First-principles data

A Ni atom (bonded to 4 C, and to 3 Ru of the surface) of intact adsorbed NiCp2 on pristine ruthenium (0001) substrate (coverage 0.99 per nm²) was studied in r2SCAN on r2SCAN+rVV10 geometries (remark: partly dissociated, with a bond stretched by over 18%), where its Bader charge of Ni (ground state) equals 0.30 e, its Bader charge of Ni (with the core hole, counting its charge) equals 0.39 e and its adsorbate's gain of Bader electrons with the core hole (which overstates the charge transfer) equals 0.89.